amorphous Ga-Zn-O with Ga:Zn = 2:1, Zn atom (bonded to 5 O at 1.93 to 2.46 Å), defect-free, quenched sample 7; r2SCAN with semicore states (remark: such values missed their lab check; a learned potential made the glass); ⁶⁷Zn C_Q: -15.9 MHz
amorphous oxide with a metal composition of In:Ga:Zn = 2:1:2, Zn atom (bonded to 4 O; 3.92 Å from the defect) at interstitial H (charge -1; as a hydroxyl; nearest metals Zn at 2.4 Å, In at 2.5 Å, Zn at 2.6 Å, Zn at 3.0 Å and In at 3.0 Å); DFT (r2SCAN) (remark: such values missed their lab check; a learned potential made the glass; it may ionize in a larger cell; metals trap two of the electrons, and in HSE06 such forms are almost never as stable as charge +1; includes a lasting rearrangement of the glass); ⁶⁷Zn C_Q: 39.0 MHz; quadrupolar asymmetry parameter η_Q: 0.25
amorphous oxide with a metal composition of In:Ga:Zn = 5:1:3, Zn atom (bonded to 4 O at 1.90 to 2.00 Å), defect-free, quenched sample 6; r2SCAN with semicore states (remark: such values missed their lab check; a learned potential made the glass); ⁶⁷Zn C_Q: -20.4 MHz
amorphous Ga-Zn-O with Ga:Zn = 5:1, Zn atom (bonded to 4 O at 1.92 to 2.20 Å), defect-free, quenched sample 4; LAK on r2SCAN geometries (remark: such values missed their lab check; a learned potential made the glass); ⁶⁷Zn C_Q: 46.2 MHz
amorphous oxide with a metal composition of In:Ga:Zn = 1:4:1, Zn atom (bonded to 5 O at 2.00 to 2.31 Å), defect-free, quenched sample 3; LAK on r2SCAN geometries (remark: such values missed their lab check; a learned potential made the glass); ⁶⁷Zn C_Q: 27.6 MHz
amorphous oxide with a metal composition of In:Ga:Zn = 1:1:2, Zn atom (bonded to 4 O at 1.90 to 2.05 Å) (the lower in coupling of 2 such), defect-free, quenched sample 7; r2SCAN with semicore states (remark: such values missed their lab check; a learned potential made the glass); ⁶⁷Zn C_Q: -22.2 MHz
amorphous oxide with a metal composition of In:Ga:Zn = 2:1:3, Zn atom (bonded to 4 O; 3.09 Å from the defect) at two interstitial H from a split H2 (charge 0; as one H on metal and a hydroxyl; the metals nearest to either H are Zn at 1.7 Å, Zn at 1.8 Å, Zn at 2.2 Å, In at 2.6 Å and In at 2.8 Å); HSE06 on r2SCAN geometries (remark: such values missed their lab check; a learned potential made the glass); ⁶⁷Zn C_Q: -20.3 MHz
amorphous oxide with a metal composition of In:Ga:Zn = 1:3:6, Zn atom (bonded to 4 O at 1.92 to 2.05 Å), defect-free, quenched sample 5; r2SCAN with semicore states (remark: such values missed their lab check; a learned potential made the glass); ⁶⁷Zn C_Q: 29.1 MHz
amorphous Ga-Zn-O with Ga:Zn = 1:5, Zn atom (bonded to 3 O at 1.86 to 1.89 Å), defect-free, quenched sample 4; r2SCAN with semicore states (remark: such values missed their lab check; a learned potential made the glass); ⁶⁷Zn C_Q: 59.0 MHz
amorphous In-Zn-O with In:Zn = 5:1, Zn atom (bonded to 5 O at 2.00 to 2.20 Å), defect-free, quenched sample 4; LAK on r2SCAN geometries (remark: such values missed their lab check; a learned potential made the glass); ⁶⁷Zn C_Q: -18.4 MHz
amorphous In-Zn-O with In:Zn = 1:2, Zn atom (bonded to 4 O; 3.53 Å from the defect) at interstitial H (charge -1; as H on metal; nearest metals Zn at 1.6 Å, In at 2.2 Å, Zn at 2.4 Å, Zn at 3.1 Å and In at 3.3 Å); DFT (r2SCAN) (remark: such values missed their lab check; a learned potential made the glass; usually not the lowest form at this charge); ⁶⁷Zn C_Q: 29.4 MHz; quadrupolar asymmetry parameter η_Q: 0.15
amorphous In-Zn-O with In:Zn = 1:1, Zn atom (bonded to 4 O; 3.72 Å from the defect) at an O vacancy (charge +2; the missing O was bonded to 4 In; nearest metals In at 1.7 Å, In at 2.5 Å, In at 2.7 Å, In at 2.7 Å and Zn at 3.5 Å); LAK on r2SCAN geometries (remark: such values missed their lab check; a learned potential made the glass; the structure isn't a minimum in HSE06); ⁶⁷Zn C_Q: -28.9 MHz
amorphous Ga-Zn-O with Ga:Zn = 1:2, Zn atom (bonded to 4 O; 3.89 Å from the defect) at an O vacancy holding one H (charge +1; as H on metal; the missing O was bonded to 1 Ga and 3 Zn; nearest metals Ga at 1.7 Å, Zn at 2.2 Å, Zn at 2.3 Å, Zn at 2.6 Å and Zn at 3.4 Å); DFT (r2SCAN) (remark: such values missed their lab check; a learned potential made the glass); ⁶⁷Zn C_Q: 23.5 MHz; quadrupolar asymmetry parameter η_Q: 0.31
amorphous oxide with a metal composition of In:Ga:Zn = 4:1:1, Zn atom (bonded to 5 O at 1.96 to 2.35 Å), defect-free, quenched sample 5; LAK on r2SCAN geometries (remark: such values missed their lab check; a learned potential made the glass); ⁶⁷Zn C_Q: 11.3 MHz
amorphous oxide with a metal composition of In:Ga:Zn = 1:3:2, Zn atom (bonded to 5 O at 1.97 to 2.20 Å), defect-free, quenched sample 6; r2SCAN with semicore states (remark: such values missed their lab check; a learned potential made the glass); ⁶⁷Zn C_Q: 17.0 MHz
amorphous In-Zn-O with In:Zn = 1:3, Zn atom (bonded to 4 O; 2.71 Å from the defect) at interstitial H (charge -1; as H on metal; nearest metals Zn at 1.5 Å, Zn at 1.8 Å, Zn at 2.1 Å, Zn at 2.7 Å and Zn at 3.1 Å); LAK on r2SCAN geometries (remark: such values missed their lab check; a learned potential made the glass; usually not the lowest form at this charge); ⁶⁷Zn C_Q: -15.3 MHz
amorphous In-Zn-O with In:Zn = 1:5, Zn atom (bonded to 4 O at 1.95 to 2.02 Å), defect-free, quenched sample 3; LAK on r2SCAN geometries (remark: such values missed their lab check; a learned potential made the glass); ⁶⁷Zn C_Q: 12.6 MHz
amorphous oxide with a metal composition of In:Ga:Zn = 1:1:4, Zn atom (bonded to 5 O; 3.68 Å from the defect) at interstitial H (charge -1; as H on metal; nearest metals Zn at 1.6 Å, Ga at 2.2 Å, Ga at 2.6 Å, Ga at 3.0 Å and Zn at 3.1 Å); HSE06 on r2SCAN geometries (remark: such values missed their lab check; a learned potential made the glass; usually not the lowest form at this charge; includes a lasting rearrangement of the glass); ⁶⁷Zn C_Q: 22.3 MHz
amorphous oxide with a metal composition of In:Ga:Zn = 1:2:1, Zn atom (bonded to 3 O and 1 H; to 4 O without the defect; 1.91 Å from the defect) at an O vacancy holding one H (charge -1; as H on metal; the missing O was bonded to 1 In, 1 Ga and 1 Zn; nearest metals In at 1.6 Å, Zn at 1.9 Å, Ga at 2.1 Å, Ga at 3.1 Å and Ga at 3.3 Å); DFT (r2SCAN) (remark: such values missed their lab check; a learned potential made the glass; it may ionize in a larger cell; metals trap two of the electrons, and in HSE06 such forms are almost never as stable as charge +1; includes a lasting rearrangement of the glass); ⁶⁷Zn C_Q: 14.8 MHz; quadrupolar asymmetry parameter η_Q: 0.30
amorphous InGaZnO4 generated with a cooling rate of 3 K/ps, Zn atom (bonded to 4 O; 3.55 Å from the defect) at an O vacancy (charge 0; the missing O was bonded to 2 In and 1 Ga; nearest metals In at 1.4 Å, In at 2.3 Å, Ga at 2.4 Å, In at 3.1 Å and Zn at 3.2 Å); DFT (r2SCAN) (remark: such values missed their lab check; a learned potential made the glass); ⁶⁷Zn C_Q: 18.0 MHz; quadrupolar asymmetry parameter η_Q: 0.85
amorphous oxide with a metal composition of In:Ga:Zn = 3:2:1, Zn atom (bonded to 4 O; 2.57 Å from the defect) at interstitial H (charge +1; as a hydroxyl; nearest metals Ga at 2.4 Å, Zn at 2.4 Å, Zn at 2.6 Å, In at 2.6 Å and In at 2.7 Å); HSE06 on r2SCAN geometries (remark: such values missed their lab check; a learned potential made the glass); ⁶⁷Zn C_Q: 32.6 MHz
amorphous In-Ga-Zn oxide (In:Ga:Zn = 5:1:6), Zn atom (bonded to 3 O at 1.88 to 1.89 Å), defect-free, quenched sample 5; LAK on r2SCAN geometries (remark: such values missed their lab check; a learned potential made the glass); ⁶⁷Zn C_Q: 58.7 MHz
amorphous Ga-Zn oxide (Ga:Zn = 1:1), Zn atom (bonded to 4 O; 3.25 Å from the defect) at an O vacancy holding two H (charge 0; as two H on metals; the missing O was bonded to 1 Ga and 2 Zn; nearest metals Ga at 1.8 Å, Zn at 2.0 Å, Zn at 2.1 Å, Zn at 2.8 Å and Zn at 3.7 Å); HSE06 on r2SCAN geometries (remark: such values missed their lab check; a learned potential made the glass); ⁶⁷Zn C_Q: -24.6 MHz
amorphous In-Zn-O with In:Zn = 2:1, Zn atom (bonded to 5 O at 1.96 to 2.19 Å), defect-free, quenched sample 4; r2SCAN with semicore states (remark: such values missed their lab check; a learned potential made the glass); ⁶⁷Zn C_Q: -18.6 MHz